SnSi2Ge3 (Cm), neutral H interstitial, 36-atom cell, from the pure elements by r²SCAN (remark: doubtful: it includes the strain energy of another functional's geometry) → formation enthalpy 1.71 eV
aluminum arsenide (AlAs), (110) surface, 6.0 Å slab by PBE → valence band maximum below the vacuum level 5.23 eV [measured: AlAs (F-43m): ionisation energy 6 eV]
PbMnCl2I2 (P2/m), sheet, 2 layers by PBE+D3(BJ) → total magnetic moment per atom 0.83 μB per atom
ZrTa (Cmmm), (010) surface, 11.9 Å film by PBEsol → workfunction 4.09 eV
monoclinic Ga2Al3P4As (Cm), (010) surface, 7.8 Å slab by r²SCAN (remark: doubtful: it includes the strain energy of another functional's geometry) → γ_surf 0.94 J/m2
rhombohedral Pd-Cu compound Pd2Cu3 (R-3m), (10-11) surface, 7.0 Å slab by EAM (force field) → γ_surf 1.69 J/m2
trigonal WSiC2 (P3m1), neutral C_W (site 2 of 2), cell size N_atoms = 32 by LDA → D(E) averaged from about 0.4 eV below to about 0.4 eV above EF 0.314 states/eV per atom
tin sulfide (SnS2), neutral Sn_S in a sheet, cell size N_atoms = 36 by HSE06 → theoretical energy separation between the highest filled and lowest empty states 0.795 eV, cell spin magnetic moment 2 Bohr magnetons, largest local magnetic moment (spin contribution) 0.317 Bohr magnetons
monoclinic calcium titanium oxide (Ca2Ti3O8) (C2/m) by PBEsol → ρ 3.704 g/cm3, ⟨dNN⟩ 1.979 angstrom, lattice constant a 11.07 angstrom, b lattice parameter 6.045 angstrom, unit cell dimension c 5.030 angstrom, conventional unit-cell parameter β 110.5 degrees
trigonal In2AlP2As (P3m1) by r2SCAN+D3(BJ) → theoretical E_gap 1.28 eV
tetragonal TiZrCN (P4/mmm) by WC → D(E) averaged from about 0.2 eV below to about 0.2 eV above EF 0.332 states/eV per atom, average electron speed at the Fermi level 6.076 10⁵ m/s
monoclinic Ga4PAs2Sb (Pm), neutral Va_Ga (next to 3 As and 1 Sb), -2.4% biaxial strain in the (001) plane of the ordered structure, 32-atom supercell, referenced to the pure elements by SevenNet-0 (machine-learned potential) → formation enthalpy 1.49 eV
orthorhombic Ge2STe (Pmn21) by HSE06 → theoretical E_gap 0.84 eV
L12 Ni3Si, neutral B_i, supercell size: 32 atoms, chemical potential limit: Si-rich by LDA (remark: doubtful: it includes the strain energy of another functional's geometry) → formation enthalpy 0.02 eV
hexagonal tungsten nitride (WN) (P63mc), (10-10) surface, 10.0 Å slab by PBEsol → workfunction 4.90 eV [measured: WN (phase not stated): work function 5 eV]
4H-CdI2, two-dimensional structure, number of layers: 3 by PBE+D3(BJ) → valence band maximum below the vacuum level 6.25 eV
trigonal GaAlNP (P3m1), (11-20) surface, 3.5 Å slab by LDA → electron affinity 3.42 eV
orthorhombic manganese vanadium oxide (MnVO4) (Cmmm) by PBEsol → B0 220 GPa
monoclinic Bi2Sb2SeTe5 (Cm) by PBEsol → lattice constant a 20.03 angstrom, b lattice parameter 4.286 angstrom, unit cell dimension c 7.433 angstrom, ρ 7.235 g/cm3, ⟨dNN⟩ 2.978 angstrom, conventional unit-cell parameter β 97.34 degrees
monoclinic strontium calcium oxide (SrCa3O4) (C2/m), (010) surface, 8.6 Å slab by PBE+D3 (remark: doubtful: it includes the strain energy of another functional's geometry) → γ_surf 1.70 J/m2
monoclinic niobium molybdenum sulfide (NbMoS4) (C2/m), two-dimensional structure, number of layers: 2 by PBE+D3(BJ) → ⟨dNN⟩ 2.417 angstrom, height difference Δz between the highest and lowest atoms 9.108 angstrom, mean interlayer d-spacing 5.959 angstrom
trigonal Na3ClI2 (P-3m1), (11-20) surface, 8.8 Å slab by rVV10 → electron affinity 2.73 eV
trigonal scandium hafnium carbide (ScHf2C3) (P-3m1), (10-10) surface, 5.7 Å slab by PBEsol → ⟨dNN⟩ 2.115 angstrom, z_max − z_min of the slab's atomic positions 4.242 angstrom, shortest interatomic distance 2.080 angstrom
alpha-Ti, (11-20) surface, 8.8 Å slab by WC (remark: doubtful) → D(E) averaged from about 0.2 eV below to about 0.2 eV above EF 1.097 states/eV per atom
L12 Pd3Fe (Pm-3m), neutral Pd vacancy, 32-atom cell by PBEsol → D(E) averaged from about 0.4 eV below to about 0.4 eV above EF 0.959 states/eV per atom, DOS spin polarization near EF -44.33 %, cell spin magnetic moment 33.19 Bohr magnetons, largest local magnetic moment (spin contribution) 3.280 Bohr magnetons
trigonal cadmium zinc oxide (CdZnO2) (P3m1), (11-20) surface, 10.1 Å slab by PBEsol → electron affinity 5.13 eV
monoclinic Sr-In-Al compound Sr2InAl7 (C2), neutral H_i, 30-atom cell, chemical potentials of the pure elements by PET-MAD-S 1.6 (machine-learned potential) → formation enthalpy 0.45 eV
zinc-blende GaN (F-43m), (110) surface, 8.1 Å film by r²SCAN → γ_surf 2.03 J/m2
orthorhombic indium gallium antimonide (InGaSb2) (C222) by PBE → D(E) averaged from about 0.4 eV below to about 0.4 eV above EF 0.436 states/eV per atom
HfZr2TiS4O4 (C2) by MACE-MPA-0+D3(BJ) (machine-learned potential) → E_form -2.31 eV per atom
zinc-blende BP (F-43m), (110) surface, 9.6 Å film by PBEsol → electron affinity 5.17 eV
cubic Pt-Zn compound PtZn2 (Fm-3m), neutral B_i, supercell size: 24 atoms, chemical potential limit: Zn-rich by PBE (remark: doubtful) → formation enthalpy 0.64 eV